Calculated properties

rhombohedral PbSnO$_{2}$ (R3m), (0001)-plane biaxial strain: -3% / LDA / strain energy: 13.71 meV atom⁻¹ / average in-plane stress (σ$_{xx}$ + σ$_{yy}$)/2 (tensile > 0): -4.346 GPa
monoclinic Mg$_{3}$NiCr$_{8}$O$_{16}$ (Cm) / PBE+U / E$_{f}$: -2.5 eV/atom
A7 elemental antimony / PBE (remark: doubtful) / average DOS within approximately ±0.2 eV of the Fermi level: 0.060 states/eV per atom
Sb2Ga3N5 (R3m) / LDA / average DOS within approximately ±0.2 eV of the Fermi level: 0.179 states/eV per atom
rhombohedral CoFe (R$\bar{3}$m) / PBEsol / unit-cell edge length a: 2.480 angstrom / lattice parameter c: 12.10 angstrom / volumetric mass density: 8.872 g/cm^3 / avg. NN distance r$_{NN}$: 2.473 angstrom; vs measured: CoFe (phase not stated): density = 8.3 g/cm³ (Permendur, nominal 50% Co)
rhombohedral Zn$_{2}$SnGeO$_{6}$ (R3), uniaxial strain ∥ [0001]: +1% / LDA / average volume per atom: 10 Å3/atom
Co9S8 (Fm-3m), +2% biaxial strain in the (001) plane, other dimensions held / WC / average DOS within approximately ±0.4 eV of the Fermi level: 0.469 states/eV per atom
TiRhAl2 (Pmc21) / PET-OMat-S (machine-learned potential) / E$_{f}$: -0.6 eV/atom
TiMoSe2Te2 (Pm) / PBE+D3(BJ) / unit-cell edge length a: 5.985 angstrom / b-axis lattice constant: 3.455 angstrom / lattice parameter c: 13.16 angstrom / volumetric mass density: 6.872 g/cm^3 / avg. NN distance r$_{NN}$: 2.598 angstrom / lattice parameter β (conventional cell): 98.53 degrees
wurtzite indium(III) nitride, (10$\bar{1}$0)-plane biaxial strain: +1.5% / PBEsol / lowest Γ-point phonon frequency excluding acoustic modes (imaginary reported as negative): 82.16 cm^-1
trigonal CoNi$_{7}$Si$_{4}$ (P$\bar{3}$m1) / PET-OMat-S (machine-learned potential) / G$_{Hill}$: 63.08 GPa / Young's modulus E in the Hill approximation: 171.8 GPa / elastic stiffness coefficient c$_{11}$: 333.6 GPa / elastic stiffness coefficient c$_{12}$: 222.6 GPa / elastic stiffness coefficient c$_{13}$: 116.5 GPa / elastic stiffness coefficient c$_{33}$: 311.7 GPa
orthorhombic ZrSi$_{2}$O$_{6}$ (C222), (010)-plane biaxial strain: +3% / PBE / strain energy: 13.23 meV atom⁻¹ / average in-plane stress (σ$_{xx}$ + σ$_{yy}$)/2 (tensile > 0): 4.134 GPa
orthorhombic SnGe$_{2}$SiO$_{8}$ (Pmmm) / LDA (remark: doubtful: it includes the strain energy of another functional's geometry) / ΔE vs. Imm2 order: 9.434 meV atom⁻¹
monoclinic W$_{4}$As$_{3}$Te$_{2}$I$_{3}$ (Pm) / r2SCAN+rVV10 (remark: doubtful: it includes the strain energy of another functional's geometry) / E$_{f}$: 0.1 eV/atom
monoclinic Sc$_{2}$In$_{3}$GaN$_{6}$ (Cm), (001)-plane biaxial strain: +1.2% / PET-MAD-S 1.6 (machine-learned potential) / strain energy: 3.623 meV atom⁻¹ / average in-plane stress (σ$_{xx}$ + σ$_{yy}$)/2 (tensile > 0): 3.996 GPa
SiGe5N8 (Pm), +0.75% biaxial strain in the (010) plane / PET-OMat-S (machine-learned potential) / average volume per atom: 12 Å3/atom